DFT results

ordered BaSe0.8S0.2 (Immm), point defect Se_i; r2SCAN+rVV10 with HSE06 band edges; (2+/0) defect level above the top of the valence band 0.28 eV; (0/2-) defect level above the top of the valence band 2.46 eV; (0/2-) defect level below the bottom of the conduction band 0.38 eV
K3CaIrO6 (R-3c); DFT-r2SCAN; electric field gradient Vzz at Ir 4.40 ×10²¹ V/m²; η of the EFG at Ir 0.00; modulus of the iridium nuclear quadrupole coupling e²Qq/h 86.7 MHz; highest ν_NQR(Ir) 43.4 MHz
Ba3In2O6 (I4/mmm), point defect Ba_i, at the chemical potential limit most favorable to the defect; r2SCAN with HSE06 band edges (remark: further charges may be stable); energy of formation for net charge +2 with the electron chemical potential at the VBM -1.16 eV; energy of formation for net charge +1 with the electron chemical potential at the VBM 0.90 eV; energy of formation for net charge 0 with the electron chemical potential at the VBM 2.98 eV
Bi3SbTe6 (R-3m), Br on Te's site, site 3a at 0 0 0; DFT-HSE06 (remark: further charges may be stable); (1+/0) defect level above the top of the valence band 0.74 eV
Ba2AgOsO6 (I4/m); DFT-r2SCAN; electric field gradient Vzz at Os 22.2 ×10²¹ V/m²; η of the EFG at Os 0.55; modulus of the osmium nuclear quadrupole coupling e²Qq/h 462 MHz; highest ν_NQR(Os) 243 MHz
TaPt9In2 (P4/mmm), neutral In vacancy, In-rich; DFT-r2SCAN (remark: ends as Ta on In's site beside a vacancy of Ta); formation energy E_f 2.25 eV
Cu2HgGeTe3S (Cm); r2SCAN+rVV10; modulus of the mercury nuclear quadrupole coupling e²Qq/h 80.5 MHz; highest ν_NQR(Hg) 44.6 MHz; η of the EFG at Ge 0.19
MoRh2Ir (Cmcm); DFT-r2SCAN; electric field gradient Vzz at Ir -3.95 ×10²¹ V/m²; η of the EFG at Ir 0.43; modulus of the iridium nuclear quadrupole coupling e²Qq/h 78.0 MHz; highest ν_NQR(Ir) 40.2 MHz
SrAu4Bi (F-43m), 197Au Mössbauer spectrum; DFT-r2SCAN; Mössbauer quadrupole splitting of gold -2.45 mm/s; electric field gradient Vzz at Au -23.1 ×10²¹ V/m²; η of the EFG at Au 0.00
Cu2AuSbS4 (I-42m); HSE06 + SOC; intrinsic a-axis conductivity normalised by the relaxation time τ at 300 K 0.0020 ×10¹⁸ per Ω m s; intrinsic a-axis conductivity normalised by the relaxation time τ at 600 K 0.13 ×10¹⁸ per Ω m s; intrinsic a-axis conductivity normalised by the relaxation time τ at 900 K 0.69 ×10¹⁸ per Ω m s; σc/τ (undoped, 300 K) 0.0032 ×10¹⁸ per Ω m s; σc/τ (undoped, 600 K) 0.18 ×10¹⁸ per Ω m s; σc/τ (undoped, 900 K) 0.84 ×10¹⁸ per Ω m s
Li2PO2N (Cmc21); DFT-r2SCAN (remark: signs depend on the cell's orientation); second-order nonlinear coefficient d33 0.38 pm/V
orthorhombic Sn2S3(001)/orthorhombic MgB4(100) junction; r2SCAN+rVV10; interface dipole Δ 0.98 eV
Ni9GaSn2 (P4/mmm); r2SCAN + SOC; magnetic anisotropy energy density 0.096 MJ/m³; anisotropy energy E_ani 0.017 meV per magnetic atom
ordered Mg0.75Hg0.25O (Cmmm), point defect Ni_Mg, 2a site (0, 0, 0), in equilibrium with the host's decomposition products; r2SCAN with HSE06 band edges; defect formation energy at mid-gap -0.06 eV
MnAlO4 (I41md); DFT-r2SCAN; spin wave stiffness D 337 meV Å²; Aex 4.9 pJ/m
ThIrIn5 (P4/mmm); DFT-r2SCAN; electric field gradient Vzz at Ir 1.43 ×10²¹ V/m²; η of the EFG at Ir 0.00
InP3O9 (indium metaphosphate) (Cc); DFT-r2SCAN; root mean square displacement (RMSD) of In along the crystallographic a axis at 298 K 0.076 Å; b-axis RMS displacement of In at 298 K 0.079 Å; root-mean-square displacement of indium along the c axis at 298 K 0.078 Å; root mean square displacement (RMSD) of P along the crystallographic a axis at 298 K 0.078 Å; b-axis RMS displacement of P at 298 K 0.078 Å; root-mean-square displacement of phosphorus along the c axis at 298 K 0.080 Å
Tm2Ti2O7 (thulium titanate) (Fd-3m), point defect Ti_i, at the chemical potential limit most favorable to the defect; r2SCAN with HSE06 band edges; defect formation energy at mid-gap -0.83 eV
BaSb2O4 (C2/m); r2SCAN+rVV10 and r2SCAN; electron polaron mass 5.2 m_e
IrGe2 (Pnnm); DFT-r2SCAN; electric field gradient Vzz at Ir -14.1 ×10²¹ V/m²; η of the EFG at Ir 0.72; modulus of the iridium nuclear quadrupole coupling e²Qq/h 279 MHz; highest ν_NQR(Ir) 151 MHz
Ag2PF6 (C2/c); DFT-r2SCAN; real dielectric function ε1(633 nm) 2.0; imaginary permittivity ε″ at 633 nm 0.05
C6H8GdNO9S (P-1); r2SCAN + SOC; μ_orb of Gd (spins ∥ [1 0.16 0.01]) 0.014 μ_B; μ_orb of Gd (spins ∥ [0.15 1 0.65]) 0.014 μ_B
monolayer Bi2Se3 on In(001); r2SCAN+rVV10 with HSE06 band edges (remark: this method failed a lab check: a barrier's change between two contacts, against spectra); Schottky barrier height for electrons -0.966 eV; Schottky barrier height for holes 1.738 eV
PdAuS2 (R-3m); DFT-r2SCAN; electric field gradient Vzz at Au -44.4 ×10²¹ V/m²; η of the EFG at Au 0.00; modulus of the gold nuclear quadrupole coupling e²Qq/h 587 MHz; highest ν_NQR(Au) 294 MHz